First-principles data

DFT (r2SCAN) run on Ag at the (10-13)[1-210] symmetric tilt grain boundary in hcp Ru, one solute atom per 0.67 nm² (remark: not checked against measurements; the host has moments that may be an artifact) finished: free-surface segregation energy from a substitutional site in bulk Ru (negative if bound) (solute left where the cleavage finds it) = -2.31 eV
DFT (r2SCAN) run on interfacial F in the Ru(0001)/Ti(0001) coincidence cell, interfacial solute density of one atom per 1.01 nm², 16:13 surface cells in coincidence at 13.9°, titanium layer strained by 2.2% and 2.2% (remark: not checked against measurements; an idealized interface, with no sites tried inside the Ti; a lower structure may exist; a lower, rearranged form isn't counted; the conductor would break within itself first) finished: free-surface segregation energy from a substitutional site in bulk Ru (negative if bound) (solute on the Ru fracture surface) = -5.07 eV